Computed values

When Zr4NiGe (I422) is calculated with PET-OMat-S (machine-learned potential), the elastic constant C44 is 46.87 GPa, the Poisson's ratio (Hill average) is 0.355, the longitudinal speed of sound in a polycrystal is 4.615 km/s, the transverse speed of sound in a polycrystal is 2.189 km/s and the elastic Debye temperature is 273.3 K.

We ran MACE-MPA-0 (machine-learned potential) on Ac4Ag4O4SeS3 (I4mm) and found that its elastic constant C44 is 26.28 GPa, its highest zone-centre vibration of the computed cell is 474.4 cm⁻¹, its Poisson's ratio (Hill average) is 0.299, its longitudinal speed of sound in a polycrystal is 3.837 km/s, its transverse speed of sound in a polycrystal is 2.054 km/s and its elastic Debye temperature is 249.3 K.

When chalcopyrite silver indium disulfide is calculated with GGA-PBEsol, the elastic constant C44 is 23.09 GPa, the Poisson's ratio (Hill average) is 0.381, the longitudinal speed of sound in a polycrystal is 4.122 km/s, the transverse speed of sound in a polycrystal is 1.806 km/s and the elastic Debye temperature is 210.9 K. When it is measured, the Debye temperature is 201 K (chalcopyrite).

When Y2Pd2Au (P4/mbm) is calculated with PET-OMAD-S (machine-learned potential), the elastic constant C44 is 39.60 GPa, the Poisson's ratio (Hill average) is 0.354, the longitudinal speed of sound in a polycrystal is 3.840 km/s, the transverse speed of sound in a polycrystal is 1.827 km/s and the elastic Debye temperature is 224.2 K.

We ran PET-MAD-S 1.6 (machine-learned potential) on RaCd2P2 (I4/mmm) and found that its elastic constant C44 is 13.56 GPa, its Poisson's ratio (Hill average) is 0.305, its longitudinal speed of sound in a polycrystal is 3.363 km/s, its transverse speed of sound in a polycrystal is 1.782 km/s and its elastic Debye temperature is 199.6 K.

When Zr2TiPd4Sb4 (I-42m) is calculated with PET-MAD-S 1.6 (machine-learned potential), the elastic constant C44 is 43.42 GPa, the highest zone-centre vibration of the computed cell is 222.0 cm⁻¹, the energy of mixing from Zr3Pd4Sb4 and Ti3Pd4Sb4 in the I-42m structure is 3.664 meV/atom, the Poisson's ratio (Hill average) is 0.340, the longitudinal speed of sound in a polycrystal is 4.455 km/s and the transverse speed of sound in a polycrystal is 2.193 km/s.

When TiVNi2Si4 (I4/mmm) is calculated with MACE-MPA-0 (machine-learned potential), the elastic constant C44 is 74.06 GPa, the Poisson's ratio (Hill average) is 0.337, the longitudinal speed of sound in a polycrystal is 6.843 km/s, the transverse speed of sound in a polycrystal is 3.390 km/s and the elastic Debye temperature is 492.7 K.

When ZrGe2O6 (P-31m) is calculated with rigid-ion Morse (force field), the elastic constant C44 is 175.7 GPa, the Poisson's ratio (Hill average) is 0.262, the longitudinal speed of sound in a polycrystal is 8.914 km/s, the transverse speed of sound in a polycrystal is 5.062 km/s and the elastic Debye temperature is 766.5 K.

We ran PET-OMat-S (machine-learned potential) on MgHg2ZnSe4 (I-42m) and found that its elastic constant C44 is 24.80 GPa, its highest zone-centre vibration of the computed cell is 260.2 cm⁻¹, its energy of mixing from Hg3ZnSe4 and Mg3ZnSe4 in the I-42m structure is 7.297 meV/atom, its Poisson's ratio (Hill average) is 0.330, its longitudinal speed of sound in a polycrystal is 3.368 km/s and its transverse speed of sound in a polycrystal is 1.695 km/s.

We ran SevenNet-0 (machine-learned potential) on Sn2SiGeO8 (I-4m2) and found that its elastic constant C44 is 67.22 GPa, its Poisson's ratio (Hill average) is 0.315, its longitudinal speed of sound in a polycrystal is 7.159 km/s, its transverse speed of sound in a polycrystal is 3.723 km/s and its elastic Debye temperature is 549.4 K.

When BeNa2SiSe4 (I-4) is calculated with PET-OMat-S (machine-learned potential) (remark: doubtful: the cell is unstable against strain in DFT), the elastic constant C44 is 22.39 GPa, the Poisson's ratio (Hill average) is 0.342, the longitudinal speed of sound in a polycrystal is 3.786 km/s, the transverse speed of sound in a polycrystal is 1.856 km/s and the elastic Debye temperature is 214.5 K.

We ran HSE on Cs2AlHF4 (P4/mmm) and found that its elastic constant C44 is 15.95 GPa, its energy of mixing from Cs2AlF5 and Cs2AlH5 in the P4/mmm structure is 25.00 meV/atom, its Poisson's ratio (Hill average) is 0.254, its longitudinal speed of sound in a polycrystal is 3.429 km/s, its transverse speed of sound in a polycrystal is 1.968 km/s and its elastic Debye temperature is 235.8 K.

When Nb2Co2GaSb (I-42d) is calculated with MACE-MPA-0 (machine-learned potential), the elastic constant C44 is 70.87 GPa, the Poisson's ratio (Hill average) is 0.305, the longitudinal speed of sound in a polycrystal is 5.828 km/s, the transverse speed of sound in a polycrystal is 3.086 km/s and the elastic Debye temperature is 401.6 K.

We ran PET-OMat-S (machine-learned potential) on Ta3V3Nb (R-3) and found that its elastic constant C44 is 28.72 GPa, its highest zone-centre vibration of the computed cell is 219.0 cm⁻¹, its energy of mixing from Ta6Nb and V6Nb in the R-3 structure is 22.53 meV/atom, its Poisson's ratio (Hill average) is 0.436, its longitudinal speed of sound in a polycrystal is 4.189 km/s and its transverse speed of sound in a polycrystal is 1.410 km/s.

We ran MACE-MPA-0 (machine-learned potential) on Ca3Cu7Zn2 (R-3m) and found that its elastic constant C44 is 26.26 GPa, its Poisson's ratio (Hill average) is 0.323, its longitudinal speed of sound in a polycrystal is 4.168 km/s, its transverse speed of sound in a polycrystal is 2.131 km/s and its elastic Debye temperature is 276.5 K.

When Pt2AuSn6 (P-31m) is calculated with SevenNet-l3i5 (machine-learned potential), the elastic constant C44 is 17.89 GPa, the Poisson's ratio (Hill average) is 0.443, the longitudinal speed of sound in a polycrystal is 3.046 km/s, the transverse speed of sound in a polycrystal is 0.972 km/s and the elastic Debye temperature is 112.0 K.